Simulation summary

Task: estimate the r²SCAN result for a (11-2) slab of IrO6Sr2Ta [P2_1/c].
Answer: surface energy 1.6 J/m²

Q: What does r²SCAN give for a (301) slab of Os4PbSb12 [Im-3]?
A: The surface energy is 0.9 J/m².

Task: estimate the r²SCAN result for the (10-10) surface of Tc3Ge [P63/mmc].
Answer: surface energy 1.5 J/m²

Q: What does r²SCAN give for a (110) slab of cadmium oxyorthosilicate [P4/nmm]?
A: The surface energy is 1.1 J/m².